trigonal Ta4Mn7Si [P-3m1] was studied in r2SCAN (remark: the magnetic order is undecided), where its largest atomic moment equals 2.01 μB, its magnetisation equals 0.08 T and its size of the spin polarisation at Fermi level equals 15 %.
Within r2SCAN, orthorhombic Sc3Ge2 [Pnma] (remark: the magnetic order is undecided) is found to have a largest atomic moment of 0.23 μB, a magnetisation of 0.10 T, a size of the spin polarisation at Fermi level of 29 % and a lead of parallel spins over the best other order of 0.0 meV per magnetic atom.
cubic MgTi2Se4 [Fd-3m] was studied in r2SCAN, where its largest atomic moment equals 0.87 μB, its magnetisation equals 0.14 T, its size of the spin polarisation at Fermi level equals 100 % and its lead of parallel spins over the best other order equals 19 meV per magnetic atom.
Nb2Cr2C3 [R-3m] was studied in r2SCAN, where its largest atomic moment equals 1.93 μB, its magnetisation equals 0.00 T, its size of the spin polarisation at Fermi level equals 0.00 % and its lead of parallel spins over the best other order equals -128 meV per magnetic atom.
Sc2MoFe3 [R-3m] was studied in r2SCAN, where its largest atomic moment equals 2.39 μB, its magnetisation equals 0.00 T, its size of the spin polarisation at Fermi level equals 0.00 % and its lead of parallel spins over the best other order equals -91 meV per magnetic atom.
Within r2SCAN, VNiSb [I4/mmm] is found to have a largest atomic moment of 1.42 μB, a magnetisation of 0.00 T, a size of the spin polarisation at Fermi level of 0.00 % and a lead of parallel spins over the best other order of -99 meV per magnetic atom.
Within r2SCAN, tetragonal LaF [P4/nmm] is found to have a largest atomic moment of 0.05 μB, a magnetisation of 0.00 T, a size of the spin polarisation at Fermi level of 0.00 % and a lead of parallel spins over the best other order of -81 meV per magnetic atom.
Ni2Cr2Se5 [P3] was studied in r²SCAN+rVV10 (remark: the magnetic order is undecided), where its largest atomic moment equals 3.05 μB, its magnetisation equals 0.36 T, its size of the spin polarisation at Fermi level equals 55 % and its lead of parallel spins over the best other order equals -37 meV per magnetic atom.
cubic Mn2TiGe [Fm-3m] was studied in r²SCAN+rVV10, where its largest atomic moment equals 3.10 μB, its magnetisation equals 1.00 T and its size of the spin polarisation at Fermi level equals 9 %.
monoclinic YCoMnO5 [C2/c] was studied in r²SCAN+U, where its largest atomic moment equals 2.79 μB, its magnetisation equals 0.13 T and its lead of parallel spins over the best other order equals -66 meV per magnetic atom.
Within r²SCAN+U+rVV10, orthorhombic BiNi2TiO6 [Pnma] is found to have a largest atomic moment of 1.69 μB, a magnetisation of 0.00 T and a lead of parallel spins over the best other order of -2 meV per magnetic atom.
Within r2SCAN, tetragonal CeAgSe2 [I41md] is found to have a largest atomic moment of 1.02 μB, a magnetisation of 0.00 T and a lead of parallel spins over the best other order of -2 meV per magnetic atom.